DFT results

Compound	Symmetry	Functional	Result	experimental value
Ni4CeB	P6/mmm	r2SCAN meta-GGA	maximum local spin magnetic moment μ_spin within a sphere 0.36 μ_B	-
BaRu(BO3)2	R-3c	r2SCAN meta-GGA	maximum local spin magnetic moment μ_spin within a sphere 1.17 μ_B; average spin splitting in the highest 1 eV of occupied states 0.006 eV; splitting between spin-up and spin-down bands averaged over the bottom 1 eV of empty states 0.004 eV; altermagnetic stabilisation energy, min E_other − min EAM 0.5 meV per magnetic atom	-
Nb2VS4	C2/m	r2SCAN meta-GGA	maximum local spin magnetic moment μ_spin within a sphere 1.94 μ_B	-
CeNi12B6	Cmc21	r2SCAN meta-GGA	maximum local spin magnetic moment μ_spin within a sphere 0.85 μ_B; altermagnetic stabilisation energy, min E_other − min EAM -1.9 meV per magnetic atom	-
Fe2TlRbCl8	C2/m	r2SCAN+U+rVV10	maximum local spin magnetic moment μ_spin within a sphere 3.90 μ_B	-
MgMn2P2O8	Amm2	r2SCAN+U	maximum local spin magnetic moment μ_spin within a sphere 4.17 μ_B; average spin splitting in the highest 1 eV of occupied states 0.009 eV; splitting between spin-up and spin-down bands averaged over the bottom 1 eV of empty states 0.005 eV; altermagnetic stabilisation energy, min E_other − min EAM 0.6 meV per magnetic atom	-
Pt2Pd5Mn2	P-1	r2SCAN meta-GGA	maximum local spin magnetic moment μ_spin within a sphere 4.08 μ_B	-
GaMnSrP	P4/nmm	r2SCAN+rVV10	maximum local spin magnetic moment μ_spin within a sphere 3.54 μ_B	-
NbCoPt2	Pmmn	r2SCAN meta-GGA	maximum local spin magnetic moment μ_spin within a sphere 1.79 μ_B	-
AlCrV4	C2/m	r2SCAN meta-GGA	maximum local spin magnetic moment μ_spin within a sphere 2.05 μ_B	-
gadolinium ferroborate (GdFe3(BO3)4)	P3121	r2SCAN+U	maximum local spin magnetic moment μ_spin within a sphere 6.90 μ_B	-
Rb2Ni2UTe4	P-1	r2SCAN+rVV10	maximum local spin magnetic moment μ_spin within a sphere 2.28 μ_B	-
hexagonal nickel sulphide	-	r2SCAN meta-GGA	maximum local spin magnetic moment μ_spin within a sphere 1.21 μ_B; average spin splitting in the highest 1 eV of occupied states 0.176 eV; splitting between spin-up and spin-down bands averaged over the bottom 1 eV of empty states 0.13 eV; altermagnetic stabilisation energy, min E_other − min EAM 111 meV per magnetic atom	ordered moment = 1.7 μB (hexagonal, for Ni, neutron diffraction)
NbHfCrO6	P42nm	r2SCAN+U	maximum local spin magnetic moment μ_spin within a sphere 2.44 μ_B; altermagnetic stabilisation energy, min E_other − min EAM -0.9 meV per magnetic atom	-
Pu2CeN4	Fd-3m	r2SCAN meta-GGA	maximum local spin magnetic moment μ_spin within a sphere 3.54 μ_B	-
CuNiCoTi	F-43m	r2SCAN meta-GGA	maximum local spin magnetic moment μ_spin within a sphere 1.30 μ_B	-